According to transition-state theory on optB88-vdW//r2SCAN+rVV10, the reaction MoO2Br2 → MoO2Br* + Br* on clean (100) surface of TiN (1.16 nm² cell, gas at 10 Pa) (remark: r2SCAN+rVV10 missed its lab check on sticking probabilities) has a Arrhenius activation energy of the reaction from the adsorbed state (250 °C) of 0.64 eV, a log10 of the rate constant of the reaction from the adsorbed state in s⁻¹ (250 °C) of 6.4, a log10 of the reverse rate constant in s⁻¹ (250 °C) of 10.9 and a log10 of the forward rate per site in s⁻¹, ignoring the reverse reaction (250 °C) of 4.1.

At the transition-state theory on rev-vdW-DF2//r2SCAN+rVV10 level, the reaction Cl* + BuSH → SBu* + HCl (BuSH = butanethiol) on α-cristobalite SiO2(101) at a coverage of 4.9 Cl nm⁻² (1.63 nm² cell, gas at 10 Pa) (remark: this method missed its lab check on sticking probabilities) shows a Arrhenius activation energy of the reaction from the adsorbed state (250 °C) of 1.35 eV, a log10 of the rate constant of the reaction from the adsorbed state in s⁻¹ (250 °C) of -1.6, a log10 of the reverse rate constant in s⁻¹ (250 °C) of 0.7 and a log10 of the reaction probability per collision (250 °C) of -15.9.

According to transition-state theory on optB88-vdW//r2SCAN+rVV10, the reaction Hf(OtBu)4 → C16H35HfO4* + H* (by C-H scission; Hf(OtBu)4 = tetrakis(tert-butoxo)hafnium) at a full inhibitor layer of 3-hexyne (bound by hexyne → C6H9* + ½ H2; 2.7 per nm²), less one molecule per cell, on Cu(111) (clean surface) (1.48 nm² cell, gas at 10 Pa) (remark: not checked against measurements; the inhibitors move aside, over an unknown barrier; with estimated vibrations) has a Arrhenius activation energy of the reaction from the adsorbed state (250 °C) of 1.78 eV, a log10 of the rate constant of the reaction from the adsorbed state in s⁻¹ (250 °C) of -5.6, a log10 of the reverse rate constant in s⁻¹ (250 °C) of 5.0 and a log10 of the reaction probability per collision (250 °C) of -14.3.

According to transition-state theory on optB88-vdW//r2SCAN+rVV10, the reaction SiH3(NiPr2) → SiH2(NiPr2)* + H* (SiH3(NiPr2) = (diisopropylamino)silane) at a full inhibitor layer of aniline (bound by aniline → C6H6N* + ½ H2; 2.6 per nm²) on Mo(110) (clean surface) (1.54 nm² cell, gas at 10 Pa) (remark: not checked against measurements; with estimated vibrations) has a Arrhenius activation energy of the reaction from the adsorbed state (250 °C) of 1.43 eV, a log10 of the rate constant of the reaction from the adsorbed state in s⁻¹ (250 °C) of -1.8 and a log10 of the reaction probability per collision (250 °C) of -13.5.

According to transition-state theory on r2SCAN+rVV10, the reaction N-H* + Ta(NMe2)5 → N-Ta(NMe2)4* + HNMe2 (Ta(NMe2)5 = pentakis(dimethylamido)tantalum) on a-Si3N4 with an areal density of 4.3 per nm² for NH2 and 4.3 per nm² for NH (1.16 nm² cell, gas at 10 Pa) (remark: this method missed its lab check on sticking probabilities; its edge-sharing tetrahedra may be unusually reactive; one patch of a glass that a learned potential made; the slab has a lower form) has a Arrhenius activation energy of the reaction from the adsorbed state (250 °C) of 0.57 eV, a log10 of the prefactor of the reaction from the adsorbed state in s⁻¹ (250 °C) of 11.7, a log10 of the rate constant of the reaction from the adsorbed state in s⁻¹ (250 °C) of 6.2, a log10 of the reverse rate constant in s⁻¹ (250 °C) of 7.6 and a log10 of the reaction probability per collision (250 °C) of -3.8.

According to transition-state theory on optB88-vdW//r2SCAN+rVV10, the reaction O-H* + HfCl4 → O-HfCl3* + HCl at a full inhibitor layer of aniline (bound by aniline + OH* → C6H6N* + H2O; 4.2 per nm²) on amorphous HfO2 with 6.7 OH per nm² (1.19 nm² cell, gas at 10 Pa) (remark: not checked against measurements; one patch of a glass that a learned potential made; with estimated vibrations) has a Arrhenius activation energy of the reaction from the adsorbed state (250 °C) of 1.23 eV, a log10 of the rate constant of the reaction from the adsorbed state in s⁻¹ (250 °C) of 1.3, a log10 of the reverse rate constant in s⁻¹ (250 °C) of -1.3, a Arrhenius activation energy of desorption of the gaseous product (250 °C) of 0.22 eV, a log10 of the rate constant of desorption of the gaseous product in s⁻¹ (250 °C) of 12.1 and a log10 of the reaction probability per collision (250 °C) of -11.3.

According to transition-state theory on optB88-vdW//r2SCAN+rVV10, the reaction Hf(NMe2)4 → C8H23HfN4* + H* (by C-H scission; Hf(NMe2)4 = tetrakis(dimethylamido)hafnium) at a full inhibitor layer of bis(dimethylamino)dimethylsilane (bound by SiMe2(NMe2)2 → SiC4H12N* + C2H6N*; 1.3 per nm²), less one molecule per cell, on bare W(110) (1.48 nm² cell, gas at 10 Pa) (remark: not checked against measurements; with estimated vibrations) has a Arrhenius activation energy of the reaction from the adsorbed state (250 °C) of 0.43 eV, a log10 of the rate constant of the reaction from the adsorbed state in s⁻¹ (250 °C) of 9.0, a log10 of the reverse rate constant in s⁻¹ (250 °C) of 4.6 and a log10 of the reaction probability per collision (250 °C) of 0.0.

At the transition-state theory on ωB97M-V//r2SCAN+rVV10 level, the reaction O-H* + MoO2Cl2 → O-MoO2Cl* + HCl at a full inhibitor layer of acetic acid (bound by AcOH + OH* → C2H3O2* + H2O; 4.1 per nm²), less one molecule per cell, on a-TiO2 with a surface OH coverage of 4.1 per nm² (1.46 nm² cell, gas at 10 Pa) (remark: not checked against measurements; one patch of a glass that a learned potential made; with estimated vibrations) shows a Arrhenius activation energy of the reaction from the adsorbed state (400 °C) of 0.84 eV, a log10 of the rate constant of the reaction from the adsorbed state in s⁻¹ (400 °C) of 6.9, a log10 of the reverse rate constant in s⁻¹ (400 °C) of 8.7 and a log10 of the reaction probability per collision (400 °C) of -3.7.